When a substitutional phosphorus impurity at the oxygen site (P(O)) in ferroelectric orthorhombic hafnia (on the 4a site, fractional coordinates 0.13, 0.43, 0.36) is calculated with HSE06 (remark: further charges may be stable), the trap level Et − Ev (3+/1+) is 2.86 eV, the trap depth Ec − Et (3+/1+) is 3.22 eV, the trap level Et − Ev (1+/1-) is 3.33 eV and the trap depth Ec − Et (1+/1-) is 2.76 eV. When a substitutional nitrogen impurity at the sulfur site (N(S)) in As₂SeS₂ [#14] (4e site (0.37, 0.63, 0.38)) is calculated with HSE06, the trap level Et − Ev (0/1-) is 0.60 eV and the trap depth Ec − Et (0/1-) is 1.19 eV. We ran HSE06 on a vacant titanium site (Va(Ti)) in barium tetratitanate [#59] (4e site (0.25, 0.54, 0.69)) and found that its trap level Et − Ev (2+/1+) is 0.27 eV, its trap depth Ec − Et (2+/1+) is 4.20 eV, its trap level Et − Ev (1+/0) is 1.32 eV, its trap depth Ec − Et (1+/0) is 3.14 eV, its trap level Et − Ev (0/1-) is 1.91 eV and its trap depth Ec − Et (0/1-) is 2.55 eV. When a substitutional indium impurity at the cadmium site (In(Cd)) in Cd₄BeS₅ [#82] is calculated with DD-RSH-CAM (remark: further charges may be stable), the trap level Et − Ev (1+/0) is 3.11 eV and the trap depth Ec − Et (1+/0) is 0.03 eV. We ran DD-RSH-CAM on a substitutional boron impurity at the silicon site (B(Si)) in tetragonal silicon disulfide (remark: further charges may be stable) and found that its trap level Et − Ev (1+/1-) is 1.40 eV and its trap depth Ec − Et (1+/1-) is 3.50 eV. We ran r2SCAN with HSE06 band edges on interstitial Zn in Y2ZnO4 [C2/m] (remark: further charges may be stable) and found that its trap level Et − Ev (2+/0) is 2.53 eV and its trap depth Ec − Et (2+/0) is 2.10 eV. When a substitutional selenium impurity at the oxygen site (Se(O)) in baddeleyite (zirconium dioxide) (4e site (0.43, 0.17, 0.66)) is calculated with DD-RSH-CAM (remark: further charges may be stable), the trap level Et − Ev (4+/2+) is 2.42 eV, the trap depth Ec − Et (4+/2+) is 3.86 eV, the trap level Et − Ev (2+/0) is 3.02 eV, the trap depth Ec − Et (2+/0) is 3.25 eV, the trap level Et − Ev (0/2-) is 5.90 eV and the trap depth Ec − Et (0/2-) is 0.37 eV. We ran HSE06 on Cd vacancy in BiCdS2Br [C2/m] (site 2a at 0 0 0) (remark: further charges may be stable) and found that its trap level Et − Ev (4+/2+) is 0.53 eV, its trap depth Ec − Et (4+/2+) is 2.05 eV, its trap level Et − Ev (2+/0) is 0.98 eV, its trap depth Ec − Et (2+/0) is 1.60 eV, its trap level Et − Ev (0/2-) is 1.00 eV and its trap depth Ec − Et (0/2-) is 1.58 eV. We ran r2SCAN with HSE06 band edges on a substitutional carbon impurity at the oxygen site (C(O)) in β-strontium orthosilicate (4e site (0.35, 0.23, 0.82)) (remark: further charges may be stable) and found that its trap level Et − Ev (1-/2-) is 4.64 eV and its trap depth Ec − Et (1-/2-) is 1.69 eV. In experiments on Ga2O3 (β, C2/m), the defect level above the valence band is 1.05 eV (for Mg, acceptor, peak specific to Mg doping, approximate, PICTS). When a substitutional magnesium impurity at the gallium site (Mg(Ga)) in Rh2O3(II)-type gallium(III) oxide is calculated with r2SCAN with HSE06 band edges (remark: further charges may be stable), the trap level Et − Ev (0/1-) is 1.17 eV and the trap depth Ec − Et (0/1-) is 3.12 eV. We ran DD-RSH-CAM on a vacant copper site (Va(Cu)) in Cu₂HgSiSe₄ [#31] and found that its trap level Et − Ev (0/1-) is 0.04 eV and its trap depth Ec − Et (0/1-) is 1.41 eV. When a vacant cadmium site (Va(Cd)) in CdSiAsP [#24] is calculated with DD-RSH-CAM, the trap level Et − Ev (2+/0) is 0.08 eV, the trap depth Ec − Et (2+/0) is 1.76 eV, the trap level Et − Ev (0/2-) is 0.41 eV and the trap depth Ec − Et (0/2-) is 1.44 eV.